DFT results

Within DFT-PBEsol, CaAu₂Sn₂ (space group C2/m) is found to have a calculated electronic band gap of 0.00 eV.

Within DFT (LDA), L12 CrPt₃ (space group Pm3̄m) is found to have a calculated electronic band gap of 0.00 eV.

NaLiTi₂S₄ (space group P2/m) ((1+1) SL) was studied in HISS, where its calculated electronic band gap equals 0.00 eV.

Within DFT-r2SCAN, BaSrSe₄Te₂ (space group P4̄) ((1+1) SL) is found to have a calculated electronic band gap of 1.33 eV.